Computed values

crystal, symmetry, theory, mean Bader basin volume (Th) [Å³], mean Bader basin volume (Br) [Å³], mean Bader basin volume (Cl) [Å³]
ThBr3Cl, C2/m, r2SCAN+rVV10, 20.8, 35.1, 32.2